Calculated properties

compound; symmetry; case; theory; result
Ca4Bi2O; #139; V(Bi); hybrid DFT (HSE06); "ε(2+/+) − Ev 0.40 eV; Ec − ε(2+/+) 1.02 eV; ε(+/0) − Ev 1.43 eV; donor ionization energy (+/0) 0.00 eV"
Mg2CdS3; #43; Li(Cd); r2SCAN with HSE06 band edges; "zero-phonon line (ZPL) for electron capture at q = 0 2.53 eV; reorganisation energy λ for electron capture by a centre of charge 0 0.86 eV; mean phonon energy ħω for electron capture at q = 0 31 meV; lower-bound Huang-Rhys factor for capture of an electron by the defect with charge 0 27.8; classical barrier height Eb for radiationless electron capture at defect charge 0 0.82 eV; peak emission energy Eem for electron capture at charge 0 (if radiative) 1.67 eV"